Calculated properties

| crystal | space group | case | method | remark | result |
|---|---|---|---|---|---|
| Ba2SrTi3O9 | #38 | - | PBE | - | formation energy -3.12 eV atom⁻¹ |
| Ag5CuSn2 | Pmm2 | - | PBE | - | atomic volume 18.7 Å³/atom |
| TiV2NbSi8 | Pmm2 | - | r2SCAN | - | unit-cell parameter a 3.463 Å; cell parameter along the b axis 3.556 Å; cell length c 13.38 Å; calculated density 4.711 g/cm^3; avg. NN distance rNN 2.476 Å; shortest Si–neighbor distance in the first coordination shell 2.381 Å |
| Cd5Zn3S7Se | P3m1 | - | PBE | - | calculated minimum direct band gap 0.670 eV |
| HfTiS4 | #156 | - | r2SCAN+D3(BJ) | - | calculated density 4.679 g/cm^3; avg. NN distance rNN 2.479 Å; unit-cell parameter a 3.526 Å; cell length c 11.69 Å; average of the 6 shortest interatomic distances from the Ti site 2.446 Å |
| Nb3VC2N2 | #8 | - | LAK | doubtful: it includes the strain energy of another functional's geometry | formation energy -0.68 eV atom⁻¹ |
| Nb2Ta3Ru3 | R-3m | at 3 GPa | PBE | - | unit-cell parameter a 5.980 Å; cell length c 12.86 Å; calculated density 12.91 g/cm^3; avg. NN distance rNN 2.751 Å; shortest Ta–neighbor distance in the first coordination shell 2.751 Å; maximum distance from Ta to its first-shell neighbors 2.990 Å |
| natrite (Na2CO3) | - | under biaxial strain of +3% in the (001) plane, other dimensions fixed | r2SCAN | - | electron effective mass 0.61 m0 |
| GaSc5N6 | Amm2 | - | r2SCAN | - | atomic volume 13.1 Å³/atom |
| In3P2Sb | #119 | - | PBE+D4 | - | atomic volume 28.7 Å³/atom |
| GaPNSb | #156 | - | PBEsol | - | atomic volume 17.3 Å³/atom |
| SnGe3 | #115 | - | PBE | - | atomic volume 27.5 Å³/atom |
| PbGeSeS3 | #1 | - | PET-MAD-S 1.6 (machine-learned potential) | without LO-TO splitting | maximum zone-center phonon frequency (no LO-TO splitting) 380 cm-1 |
| SnSiGe2 | P3m1 | - | LDA | without LO-TO splitting | maximum zone-center phonon frequency (no LO-TO splitting) 355 cm-1 |
| La2ScAlO6 | #187 | - | PBE | - | formation energy -3.25 eV atom⁻¹ |
| Cu2In2SnSb | #115 | - | MACE-MPA-0 (machine-learned potential) | - | shear modulus (VRH average) 13.03 GPa; VRH Young's modulus 36.21 GPa; elastic constant C11 71.80 GPa; elastic constant C12 55.11 GPa; elastic constant C13 40.67 GPa; elastic constant C33 76.77 GPa |